Computed values

Task: estimate the r2SCAN meta-GGA result for LiB₆C (Amm2, #38) (gap: G0W0, wavelength: 1550, thickness: 500).
Answer: calculated Kane energy EP of the lowest direct interband transition 0.00 eV

Task: estimate the r2SCAN meta-GGA result for LuBr2F (Immm).
Answer: E_f -2.8 eV atom⁻¹